DFT results

When a Cu-on-Be substitution in CsCl-type CoBe (1 out of 16) is calculated with r²SCAN, the density of states within about 0.4 eV of the Fermi level is 0.818 states/eV per atom, the spin polarisation near the Fermi level is -66.23 % and the largest spin moment on one atom is 0.792 μB.

When a neutral Se antisite on the S site (site 1 of 6) in trigonal MoTiS$_3$Se (P3m1, trigonal) (cell size N$_{atoms}$ = 36) is calculated with GFN1-xTB (tight binding) (remark: doubtful: it relaxed to a cell whose proportions differ from the given one's by over 8%), the density of states within about 0.4 eV of the Fermi level is 0.438 states/eV per atom.

We ran HSE03 on Al5P3As2 (R3m) and found that its computed band gap is 1.81 eV.

When the (0 0 1) tetragonal WSi$_2$ surface (I4/mmm, tetragonal) (film 3.9 angstroms in thickness) is calculated with PW91 (remark: doubtful: it includes the strain energy of another functional's geometry), the surface energy is 2.30 J/m².

When a Mn-on-Zn substitution in trigonal ZnCdTe$_2$ (P3m1, trigonal) (doped with 25% manganese and biaxially strained by +2% in the (0001) plane) is calculated with DFT-LDA, the computed widest gap near the Fermi level is 0.429 eV and the computed gap between filled and empty levels is 0.429 eV.

When a 2D form of Zr$_4$S$_4$TeSe$_3$ is calculated with GGA-PBE, the electron affinity is 5.08 eV.

We ran GGA-PBEsol on S substituting for P in CaCuP (P63/mmc) (1 in 8) and found that its substitution energy is -0.09 eV.

When the (1 1 0) cubic AlN surface (F$\bar{4}$3m, cubic) (film 6.2 angstroms in thickness) is calculated with DFT-LDA (remark: doubtful: it includes the strain energy of another functional's geometry), the surface energy is 2.60 J/m².